r2SCANh run on Sn7SiO16 in #148 finished: computed E_gap = 2.7 eV
r2SCAN run on Sm3Pd2Ge3 in #63 finished: density = 8.55 g/cm3, energy relative to competing phases = 12 meV/atom, density of states at the Fermi level = 0.32 per eV per atom
r2SCAN run on Sr3TlN in C2/m finished: largest atomic magnetic moment = 0.37 Bohr magnetons, net magnetization = 0.00 T, magnitude of the spin polarization at the Fermi level = 0.00 %, energy by which FM order is favored over the best competing order = -58 meV per magnetic atom
r2SCAN run on CuSbSe in #31 finished: density = 6.84 g/cm3, energy relative to competing phases = 62 meV/atom, atomisation energy per atom = 3.09 eV/atom, density of states at the Fermi level = 0.34 per eV per atom
r2SCAN run on Sc2Fe3Al(11-20) surface in #194 finished: E_surf = 1.9 J m⁻²
HSE06 run on Al3O3N in R-3m finished: ΔEf = -2.6 eV/atom
r2SCAN run on NaBa3BiO6 in #167 finished: volume per atom = 17 Å^3/atom
r2SCAN+rVV10 run on LiBeBO3 in #2 finished: density = 2.48 g/cm3, energy relative to competing phases = 16 meV/atom, atomisation energy per atom = 6.09 eV/atom
PBEsol run on DyCuPb in #186 finished: modulus of rigidity (G) = 52 GPa, elastic modulus (E) = 129 GPa
r2SCAN+rVV10 run on CdSnAsP in #9 finished: bulk elastic modulus = 62 GPa
r2SCAN+rVV10, against HSE06's band edges run on Mg4Se3S in #160, Sb dopant on a Se site finished: donor level below the CBM = 2.83 eV, defect acceptor level above the valence band edge = 2.03 eV, defect PL peak position = 1.46 eV, classical carrier capture barrier ΔEb = 0.95 eV
r2SCAN run on ZrSi2-type HfGe2(131) surface finished: vacuum work function = 4.4 eV
PBEsol run on Pt6ZnSb in #225 finished: density = 18.29 g/cm3, energy relative to competing phases = 23 meV/atom, density of states at the Fermi level = 0.61 per eV per atom
RPBE run on inverse trirutile V2WO6(100) surface, slab: large finished: energy of adsorption of CO (GGA-RPBE) = -0.18 eV
r2SCAN run on Ni2B(001) surface in #140 (remark: on (001), with the saddle 0.51 eV below the gas) finished: r²SCAN barrier height Eb for dissociative chemisorption of gaseous H2S = 0.00 eV
r2SCAN run on HfNbNi6(001) surface in #25 (remark: on the first side of (001), O next to Hf and Ni, H to Ni) finished: r2SCAN energy of H2O fragments coadsorbed on neighboring sites = -1.94 eV
r2SCAN run on LiCu3TiTe4 in #215 finished: bulk elastic modulus = 41 GPa
r2SCAN+rVV10 run on Zn2GeTe4 in I-4, (103) surface finished: E_surf = 0.5 J m⁻²
r2SCAN+U run on CaCoSi4O10(001) surface in #130 finished: Ead of H2O on a metal(loid) cation = -1.16 eV, Ead of NH3 on a metal(loid) cation = -1.04 eV, relative energy of adsorption ΔEad(H2O) − ΔEad(NH3) at a surface metal or metalloid ion = -0.12 eV
r2SCAN+U run on spinel CdFe2O4 finished: ΔEf = -1.6 eV/atom; vs experimental value: formation enthalpy -1065 kJ/mol (298 K)
r2SCAN run on Sr2Mg2P3 in #12 finished: volume per atom = 24 Å^3/atom
r2SCAN run on Na5Gd4Si4O16F in #82 finished: bulk elastic modulus = 111 GPa
r2SCAN run on CaTiF5 in C2/c (remark: the magnetic order is undecided) finished: magnetic moment per atom = 0.1 Bohr magnetons per atom
r2SCAN run on Pd5CuAs in #123 finished: bulk elastic modulus = 166 GPa
r2SCAN run on Nb48NiSi15 in P1 finished: volume per atom = 17 Å^3/atom
r2SCAN+rVV10 run on CuScSeS in #12 finished: magnetic moment per atom = 0.0 Bohr magnetons per atom
r2SCAN run on Ba9Y2Si6O24 in #148 finished: volume per atom = 16 Å^3/atom
HSE06 run on La2Ta2(TeO4)(PO4)4(SO4) in #1 finished: volume per atom = 16 Å^3/atom
r2SCAN+rVV10 run on Sc4SbS3(10-12) surface in #194 finished: E_surf = 1.1 J m⁻²
HSE06 run on LuGa(BO3)2 in #148 finished: computed minimum direct band gap = 7.03 eV, computed Eg (with SOC) = 6.83 eV, density = 6.07 g/cm3, energy relative to competing phases = 7 meV/atom
the study of a defect (r2SCAN, along one configuration coordinate) run on PdF2-type MgF2, In dopant on a Mg site finished: full width at half height of the defect luminescence band at 300 K = 0.92 eV, Huang–Rhys parameter S of the defect center = 39.7
the study of a defect (r2SCAN, against HSE06's band edges) run on hexagonal ZnTiO3, Ag in an interstitial position finished: formation energy of the defect with the Fermi level at mid-gap, under growth conditions that favour it = 3.96 eV, midgap interstitial formation energy E_form relative to the elemental phase = 3.96 eV